DFT results

Calculations on BaMg2Ga6 (space group Immm) with PBEsol yield an elastic Debye temperature of 282.9 K. With PBEsol, we obtain for SrGeN2 (space group I-42d) an elastic Debye temperature of 442.2 K. With r2SCAN, we obtain for Rh2As2TeSe (space group P21) an elastic Debye temperature of 400.2 K. With PET-OMAD-S+D3(BJ) (machine-learned potential), we obtain for CdHg5Se6 (space group P31m) an elastic Debye temperature of 129.8 K. Calculations on SrSbO2Cl (space group Cmcm) with LDA yield an elastic Debye temperature of 314.8 K. Calculations on CdZn3STe3 (space group Amm2) with Stillinger-Weber (force field) yield an elastic Debye temperature of 235.6 K. With PBEsol, we obtain for FrCsH2O2 (space group Cm) an elastic Debye temperature of 172.1 K. With PBEsol, we obtain for La2LuScO6 (space group P-6m2) an elastic Debye temperature of 412.2 K. With PET-OMAD-S+D3(BJ) (machine-learned potential), we obtain for CdNb2O6 (space group Amm2) an elastic Debye temperature of 197.6 K. Calculations on GaAlNAs (space group Pmn21) with PET-MAD-S 1.6 (machine-learned potential) yield an elastic Debye temperature of 481.3 K. Calculations on In5NP2As2 (space group Cm) with PBEsol yield an elastic Debye temperature of 271.3 K. Calculations on BaAgO2 (space group Cmmm) with HSE06 yield an elastic Debye temperature of 345.2 K.